r²SCAN run on ZrSc2Pt3Pd3In3 [Imm2], +1% biaxial strain in the (100) plane finished: a-axis length = 4.592 Å, unit-cell edge length b = 14.05 Å, lattice parameter c = 6.618 Å, volumetric mass density = 11.12 g/cm3, average distance from each atom to its closest neighbor = 2.823 Å, minimum first-shell coordination distance d_min of Pt = 2.806 Å
GGA-PBEsol run on Rh₂BaAs [#166] finished: electron-phonon resistivity at 300 K = 31 μΩ·cm
HSE run on PdNiSi2 [P4/mmm] finished: calculated energy gap = 0.0 eV
GGA-PBEsol run on ZnCu₂Br₄ [#111] (remark: doubtful) finished: total (electronic + ionic) dielectric constant = 7
rev-vdW-DF2 run on AlGeSe [#166], on the lattice of AlGeTe finished: calculated minimum direct energy gap = 0.277 eV
r²SCAN run on MoAs₂ [#36] finished: mean density of states in a window of roughly ±0.2 eV centred on EF = 0.173 states/eV per atom, isotropic shear modulus μ (Hill approximation) = 106.6 GPa, polycrystalline Young's modulus (Hill) = 259.3 GPa, ΔE relative to C2/m = 30.20 meV atom⁻¹, Poisson's ratio (Voigt–Reuss–Hill average) = 0.216, longitudinal wave speed cL in a polycrystal = 6.081 km/s
HSE run on KHO [#36] finished: calculated energy gap = 5.6 eV
HISS run on Pt₅Mn [#65], -1% biaxial strain in the (010) plane finished: magnetization M = 1.1 μB/atom
HSE run on ZnBa₂AsP [#46] finished: calculated energy gap = 1.2 eV
GGA-PBEsol run on Ta₃Te₄ [#176] finished: E_f = -0.3 eV/atom
TM run on ordered HgSe₀.₂Te₀.₈ [#82] finished: average volume per atom = 34 A^3/atom
HISS+SOC run on GaAcSrO₄ [#107] finished: calculated energy gap = 5.5 eV
mBEEF run on ordered K₀.₅Cs₀.₅LiS [#99] finished: harmonic mean of the directional hole effective masses = 1.259 mₑ
HISS run on Mg3ZnGe8 [R-3m] finished: average volume per atom = 21 A^3/atom
GGA-PBEsol run on Tl₂SiSe₃ [#2], -2.4% biaxial strain in the (001) plane finished: average volume per atom = 27 A^3/atom
r²SCAN run on WMoSi4 [P4/mmm] finished: mean density of states in a window of roughly ±0.4 eV centred on EF = 0.099 states/eV per atom, highest phonon frequency at q = 0 for the cell used in the calculation = 445.5 cm^-1
GGA-PBEsol run on NiMn₂Co [#123], on the lattice of CoPt2Ni (remark: without LO-TO splitting) finished: highest optical phonon frequency at Γ = 262 cm^-1
MACE-MPA-0 (machine-learned potential) run on PtCuPd₄Fe₂ [#65], at 12 GPa finished: average volume per atom = 14 A^3/atom
HSE run on TaAg₃SSe₃ [#160], -1.5% biaxial strain in the (0001) plane finished: calculated energy gap = 2.4 eV
r2SCAN+D3(BJ) run on 2H-SnS2 [P-3m1], at 3 GPa finished: average volume per atom = 21 A^3/atom
GGA-PBEsol run on TaCa₂O₃ [#12] finished: highest phonon frequency at q = 0 for the cell used in the calculation = 498.1 cm^-1
PET-MAD-S 1.6 (machine-learned potential) run on LaRu2SiAs [I4mm] finished: bulk modulus = 103 GPa
CAM-B3LYP run on ordered Hg₀.₂₅Mg₀.₇₅Te [#38], -2% uniaxial strain along [001] finished: calculated energy gap = 4.2 eV
r²SCAN run on La₂MgGeO₆ [#148] finished: lowest optical phonon frequency at Γ (imaginary shown as negative) = 42.41 cm^-1